At the r²SCAN molecular dynamics level, one impact of a neutral 25 eV He atom on bare W(100) slab (target at 0 K, bombarded at normal incidence, line of incidence 0.70 Å from W in the surface plane and 1.57 Å from W 1.5 Å beneath it, depth zero at the highest host atom, negative on the vacuum side) (remark: one trajectory, not a mean) shows a projectile depth position (t = 10.8 fs) of -0.54 Å, a projectile depth position (t = 12.8 fs) of -0.48 Å, a projectile depth position (t = 18.9 fs) of -0.45 Å, a projectile depth position (t = 25 fs) of -0.68 Å, a projectile depth position (t = 31.4 fs) of -2.03 Å and a projectile depth position (t = 37.2 fs) of -3.84 Å.
According to r²SCAN molecular dynamics, one impact of a neutral 35 eV Ar atom on Si(100)-(2×1), with one F on each dimer atom (incident along the normal, aimed at a point 0.1 Å from the highest Si atom, on a line that passes 0.59 Å from F 1.5 Å above the top and 0.10 Å from Si at the top, slab at 0 K, depths below the host's highest atom, negative above it) (remark: one trajectory, not a mean) has a projectile depth position (t = 1 fs) of -4.69 Å, a projectile depth position (t = 6 fs) of -4.04 Å, a projectile depth position (t = 11 fs) of -3.39 Å, a projectile depth position (t = 16.4 fs) of -2.75 Å, a projectile depth position (t = 19 fs) of -2.50 Å and a projectile depth position (t = 23.9 fs) of -2.15 Å.